When the (11-20) surface of Co2PdNi4 (space group R-3m) (6.3 Å film) is calculated with GGA-PBEsol, the N(E) within ~0.2 eV of EF is 1.409 states/eV per atom, the spin polarization P close to the Fermi level is -77.62 % and the largest single-site spin moment (m_max) is 1.981 μB.
We ran HSE06+D3(BJ) on a sheet of ZrCl (space group P-3m1) (3 layers) and found that its vacuum work function is 4.4 eV.
When TiWCo₅RuAl₄ (space group Pmmm, #47) is calculated with BEEF-vdW, the N(E) within ~0.4 eV of EF is 0.511 states/eV per atom, the spin polarization P close to the Fermi level is 25.76 % and the largest single-site spin moment (m_max) is 0.722 μB.
We ran r²SCAN on a substitutional Ga impurity at the Al site (GaAl) (site 3 of 4) in CaY₃Al₈ (space group R3m, #160) (1-in-32 replacement) and found that its energy of substitution is -0.2 eV.
When the (010) surface of In4AlP2As3 (space group Cm) (6.3 Å film) is calculated with HISS, the calculated Eg (direct) is 1.544 eV.
We ran DFT-LDA on CoMnS3 (space group P21/m) and found that its magnetization M is 0.5 μB per atom.
We ran DFT-LDA on the (101̄0) surface plane of MgNi (space group P6₃/mmc, #194) (film 4.3 angstroms in thickness) and found that its vacuum work function is 3.5 eV.
We ran r²SCAN on K₂BiSbS₂Se₂ (space group Cm, #8) (remark: doubtful: it includes the strain energy of another functional's geometry) and found that its formation enthalpy is -0.8 eV per atom.
We ran HSE on the (100) surface plane of WTi₃Mo₂C₆ (space group C2/m, #12) (film 9.2 angstroms in thickness) and found that its calculated VBM–CBM gap is 0.0 eV.
When a neutral interstitial O atom (Oᵢ) in Sc₂HfIr₉ (space group P4/mmm, #123) (24-atom supercell) is calculated with r²SCAN, the N(E) within ~0.4 eV of EF is 0.717 states/eV per atom.
We ran r²SCAN on FeRh₄ (space group I4/mmm, #139) (remark: not the ground state) and found that its N(E) within ~0.2 eV of EF is 1.176 states/eV per atom, its spin polarization P close to the Fermi level is -10.20 % and its largest single-site spin moment (m_max) is 3.289 μB.
When PdNiP (space group P4/nmm) is calculated with r²SCAN, the V/N is 13 Å³/atom.
When the (112̄0) surface plane of Rb₂NaIrCl₆ (space group P3̄m1, #164) (film 10.5 angstroms in thickness) is calculated with HSE, the specific surface energy is 0.1 J/m².
When a neutral Cu vacancy (VCu) in Ti₆MoCu (space group I4/mmm, #139) (32-atom supercell, referenced to the pure elements) is calculated with optPBE-vdW (remark: doubtful: it includes the strain energy of another functional's geometry), the formation energy is 1.5 eV.
When the (100) surface plane of Fe₁₀Si (space group C2/m, #12) (film 9.9 angstroms in thickness) is calculated with r²SCAN, the average nearest-neighbor distance ⟨dNN⟩ is 2.415 Å, the height difference between the highest and lowest nuclei in the film is 9.650 Å and the shortest interatomic distance is 2.341 Å.
When Sc2Mn3Zn4 (space group Fmmm) is calculated with HISS, the N(E) within ~0.4 eV of EF is 0.369 states/eV per atom.
When the (110) surface plane of Cs₂RbFeF₆ (space group Fm3̄m, #225) (film 6.5 angstroms in thickness) is calculated with PBEsol+SOC, the magnetization M is 0.5 μB per atom.
When the (112̄0) surface plane of GaAl₃As₃Sb (space group P3m1, #156) (film 6.1 angstroms in thickness) is calculated with HISS, the CBM depth below vacuum is 4.3 eV.
When the (110) surface plane of La₅CS₄ (space group I4/m, #87) (film 12.9 angstroms in thickness) is calculated with optB88-vdW (remark: doubtful: it includes the strain energy of another functional's geometry), the specific surface energy is 1.0 J/m².
We ran GGA-PBEsol on NdSF (space group P4/nmm) and found that its magnetization M is 1.0 μB per atom.
When LaPdSn (space group Pnma, #62) is calculated with r²SCAN, the formation enthalpy is -1.0 eV per atom.
When Hf₂ZrTi₅N₈ (space group R3m, #160) is calculated with PET-OMAD-S (machine-learned potential), the formation enthalpy is -1.9 eV per atom.
We ran GGA-PBEsol on Ba₃In₂Bi₃Sb (space group Cm, #8) and found that its V/N is 37 Å³/atom.
When the (010) surface plane of YSc₂Hf₃N₆ (space group C2/m, #12) (film 14.4 angstroms in thickness) is calculated with HSE, the calculated VBM–CBM gap is 0.0 eV.